Simulation summary

Within spin-polarized r2SCAN+rVV10 on geometries relaxed without spin, a polar Pca2_1 Hf$_{0.5}$Zr$_{0.5}$O$_2$(001) slab between the Ti faces of two TiN(111) electrodes shorted together (8 cation planes thick, ordered alloy, rock-salt TiN strained to fit the film, single domain, polarization counted from cubic fluorite, with Si in place of all the outermost cations at its top interface, polarized away from the top interface) (remark: the same calculation in HSE06 missed its lab check; an interface reacted; the film became distorted at an interface) is found to have an electron Schottky barrier height with polarization pointing away from the interface of 1.53 eV, an electron barrier Φ$_e$ at the interface with positive bound polarization charge of 0.33 eV, a Φ$_p$ (P pointing away from the interface) of 3.08 eV and an E$_F$ − E$_V$ at the interface that the polarisation points towards of 4.28 eV.

Within LDA on r2SCAN+rVV10 geometries, a polar Pca2_1 HfO$_2$(001) slab between the N faces of two TiN(111) electrodes shorted together (t$_{FE}$ = 8 cation layers, B1-TiN strained to the FE lattice, abrupt monodomain model, P vs. cubic fluorite) (remark: the same calculation in HSE06 missed its lab check; an electrode reconstructed) is found to have an electron Schottky barrier height with polarization pointing away from the interface of 2.53 eV, an electron barrier Φ$_e$ at the interface with positive bound polarization charge of 4.29 eV, a Φ$_p$ (P pointing away from the interface) of 1.88 eV and an E$_F$ − E$_V$ at the interface that the polarisation points towards of 0.12 eV.

a wurtzite Zn$_{0.67}$Mg$_{0.33}$O(0001) film sandwiched between two Mo(110) electrodes under short-circuit boundary conditions (8 layers of cations, ordered alloy, minority-cation zigzag chains, bcc Mo electrode at the film's in-plane lattice constant, monodomain) was studied in LDA on r2SCAN+rVV10 geometries (remark: the same calculation in HSE06 missed its lab check; the electrode is strained by up to 5.3%; an interface reacted; carriers spilled into the film in r2SCAN+rVV10, so barriers and fields reflect a pinned band edge, not the interface), where its electron Schottky barrier height with polarization pointing away from the interface equals -0.67 eV, its electron barrier Φ$_e$ at the interface with positive bound polarization charge equals -0.17 eV, its Φ$_p$ (P pointing away from the interface) equals 2.33 eV and its E$_F$ − E$_V$ at the interface that the polarisation points towards equals 1.82 eV.

Within r2SCAN+rVV10, a wurtzite Al$_{0.67}$Sc$_{0.33}$N(0001) film sandwiched between two Pt(111) electrodes under short-circuit boundary conditions (8 cation planes thick, ordered alloy with zigzag chains of the rarer cation, fcc Pt strained to fit the film, single domain, with In in place of all the outermost cations at its top interface, polarized toward the top interface) (remark: the same calculation in HSE06 missed its lab check; a band edge is near the Fermi level in r2SCAN+rVV10, so carriers may spill into the film) is found to have an electron Schottky barrier height with polarization pointing away from the interface of 2.00 eV, an electron barrier Φ$_e$ at the interface with positive bound polarization charge of 3.36 eV, a Φ$_p$ (P pointing away from the interface) of 1.43 eV and an E$_F$ − E$_V$ at the interface that the polarisation points towards of 0.08 eV.

Within LDA on r2SCAN+rVV10 geometries, a shorted capacitor of wurtzite ZnO (0001) between MoSi2(110) electrodes (8 cation planes thick, tetragonal MoSi2 strained to fit the film, abrupt single-domain model) (remark: the same calculation in HSE06 missed its lab check; the electrode is strained by up to 5.6%; carriers spilled into the film in r2SCAN+rVV10, so barriers and fields reflect a pinned band edge, not the interface) is found to have an electron Schottky barrier height with polarization pointing away from the interface of -0.79 eV, an electron barrier Φ$_e$ at the interface with positive bound polarization charge of -0.11 eV, a Φ$_p$ (P pointing away from the interface) of 1.55 eV and an E$_F$ − E$_V$ at the interface that the polarisation points towards of 0.86 eV.

the Mo/o-Hf$_{0.5}$Zr$_{0.5}$O$_2$/Mo stack in short circuit ((001)-oriented Pca2_1 film, (110)-oriented metal) (film of 8 cation layers, cation-ordered alloy, lattice-matched bcc Mo, sharp interfaces and one domain, cubic fluorite as the P = 0 reference, first metal plane of the top electrode made of Nb, P up, toward the top interface) was studied in r2SCAN+rVV10 (remark: the same calculation in HSE06 missed its lab check), where its electron Schottky barrier height with polarization pointing away from the interface equals 1.56 eV, its electron barrier Φ$_e$ at the interface with positive bound polarization charge equals 1.18 eV, its Φ$_p$ (P pointing away from the interface) equals 3.06 eV and its E$_F$ − E$_V$ at the interface that the polarisation points towards equals 3.44 eV.

a shorted capacitor of polar (Pca21) Hf0.5Zr0.5O2 (111) between Rh(111) electrodes (6 cation planes thick, ordered alloy, fcc Rh strained to fit the film, abrupt single-domain model, polarization counted from cubic fluorite, with 1/2 O removed and 1/2 F added for each outermost cation at its top interface, polarized toward the top interface) was studied in LDA on r2SCAN+rVV10 geometries (remark: the same calculation in HSE06 missed its lab check), where its electron Schottky barrier height with polarization pointing away from the interface equals 1.71 eV, its electron barrier Φ$_e$ at the interface with positive bound polarization charge equals 1.66 eV, its Φ$_p$ (P pointing away from the interface) equals 2.24 eV and its E$_F$ − E$_V$ at the interface that the polarisation points towards equals 2.28 eV.

Within spin-polarized r2SCAN+rVV10 on geometries relaxed without spin, a polar Pca2_1 ZrO$_2$(001) slab between the Ti faces of two TiN(111) electrodes shorted together (8 cation planes thick, rock-salt TiN strained to fit the film, abrupt single-domain model, polarization counted from cubic fluorite, with 1/2 O removed and 1/2 N added for each outermost cation at its top interface, polarized toward the top interface) (remark: the same calculation in HSE06 missed its lab check; a band edge is near the Fermi level in r2SCAN+rVV10, so carriers may spill into the film; electrons in the film probably pin an interface's barrier) is found to have an electron Schottky barrier height with polarization pointing away from the interface of 0.82 eV, an electron barrier Φ$_e$ at the interface with positive bound polarization charge of 0.20 eV, a Φ$_p$ (P pointing away from the interface) of 3.62 eV and an E$_F$ − E$_V$ at the interface that the polarisation points towards of 4.23 eV.

Within PBEsol on r2SCAN+rVV10 geometries, a shorted capacitor of polar (Pca21) Hf0.5Zr0.5O2 (001) between W(110) electrodes (8 cation planes thick, ordered alloy, bcc W strained to fit the film, abrupt single-domain model, polarization counted from cubic fluorite, with Hf in place of all the outermost cations at its top interface, polarized away from the top interface) (remark: the same calculation in HSE06 missed its lab check) is found to have an electron Schottky barrier height with polarization pointing away from the interface of 1.23 eV, an electron barrier Φ$_e$ at the interface with positive bound polarization charge of 1.77 eV, a Φ$_p$ (P pointing away from the interface) of 2.82 eV and an E$_F$ − E$_V$ at the interface that the polarisation points towards of 2.28 eV.

Within RPBE on r2SCAN+rVV10 geometries, a shorted capacitor of polar (Pca21) Hf0.5Zr0.5O2 (001) between RuAl(110) electrodes (8 cation planes thick, ordered alloy, CsCl-type RuAl strained to fit the film, abrupt single-domain model, polarization counted from cubic fluorite, with 1/2 O removed and 1/2 F added for each outermost cation at its top interface, polarized toward the top interface) (remark: the same calculation in HSE06 missed its lab check) is found to have an electron Schottky barrier height with polarization pointing away from the interface of 1.49 eV, an electron barrier Φ$_e$ at the interface with positive bound polarization charge of 2.04 eV, a Φ$_p$ (P pointing away from the interface) of 2.67 eV and an E$_F$ − E$_V$ at the interface that the polarisation points towards of 2.12 eV.

Within PBEsol on r2SCAN+rVV10 geometries, FE Hf$_{0.5}$Zr$_{0.5}$O$_2$(111) (Pca2_1) between (111)-oriented iridium plates with no voltage across them (t$_{FE}$ = 10 cation layers, ordered alloy, Ir (FCC) strained to match the FE, single domain, abrupt metal/FE interfaces, P = 0 for cubic fluorite) (remark: the same calculation in HSE06 missed its lab check) is found to have an electron Schottky barrier height with polarization pointing away from the interface of 1.86 eV, an electron barrier Φ$_e$ at the interface with positive bound polarization charge of 1.99 eV, a Φ$_p$ (P pointing away from the interface) of 2.15 eV and an E$_F$ − E$_V$ at the interface that the polarisation points towards of 2.02 eV.

a shorted capacitor of monoclinic (P21/c) Hf0.5Zr0.5O2 (001) between Pt(110) electrodes (8 cation planes thick, ordered alloy, clamped to the polar phase's lattice, twofold axis a along the polar phase's long axis, fcc Pt strained to fit the film, abrupt single-domain model) was studied in RPBE on r2SCAN+rVV10 geometries (remark: the same calculation in HSE06 missed its lab check; the electrode is strained by up to 5.7%; an electrode reconstructed), where its Schottky barrier for electrons, averaged over the two electrodes equals 1.76 eV and its mean VBO of the two electrode interfaces (E$_F$ − E$_V$) equals 2.17 eV.

a capacitor stack at 0 V (film: wurtzite Zn$_{0.67}$Mg$_{0.33}$O (0001), both electrodes: Zr (0001)) (8 cation planes across the film, ordered cation sublattice with zigzag chains of the minority species, film's in-plane lattice imposed on hcp Zr, no domain walls) was studied in r2SCAN+rVV10 (remark: the same calculation in HSE06 missed its lab check; an interface reacted; carriers spilled into the film in r2SCAN+rVV10, so barriers and fields reflect a pinned band edge, not the interface), where its electron Schottky barrier height with polarization pointing away from the interface equals -0.93 eV, its electron barrier Φ$_e$ at the interface with positive bound polarization charge equals 0.02 eV, its Φ$_p$ (P pointing away from the interface) equals 3.06 eV and its E$_F$ − E$_V$ at the interface that the polarisation points towards equals 2.11 eV.

Within PBEsol with a finer k-mesh on r2SCAN+rVV10 geometries, the Ru/o-HfO$_2$/Ru stack in short circuit ((111)-oriented Pca2_1 film, (0001)-oriented metal) (6 cation planes thick, hcp Ru strained to fit the film, abrupt single-domain model, polarization counted from cubic fluorite, with 1/2 O removed and 1/2 N added for each outermost cation at its top interface, polarized away from the top interface) (remark: the same calculation in HSE06 missed its lab check) is found to have an electron Schottky barrier height with polarization pointing away from the interface of 1.78 eV, an electron barrier Φ$_e$ at the interface with positive bound polarization charge of 2.03 eV, a Φ$_p$ (P pointing away from the interface) of 2.60 eV and an E$_F$ − E$_V$ at the interface that the polarisation points towards of 2.34 eV.